* the reactant complex of the gas-phase ligand exchange MoO2(acac)2 + SiH2Cl2 → MoO2(acac)Cl + SiH2ClOC(CH3)(CHC(CH3)(O)), singlet; acac: acetylacetonate: ωB97X-D3(BJ) molar entropy at 298 K and 1 bar referenced to the isolated reactants -162.6 J/(mol K), Hirshfeld charge of the first reactant fragment 0.08 e
* α-quartz SiO2(10-10) with 7.6 vicinal OH/nm², F atom (in F5W; bonded to W; accepting an H bond from O; one of 5 alike) of the adsorbed product of the step O-H* + WF6 → O-WF5* + HF, coverage 0.76 × 10¹⁴ cm⁻²: HSE06 ΔSCF on r2SCAN+rVV10 geometries (remark: its lab check passed, but had no case like this; the product may have lower forms) binding energy Eb of the fluorine 1s level with respect to the vacuum level of the surface without adsorbates (calibrated to one measured line) 692.17 eV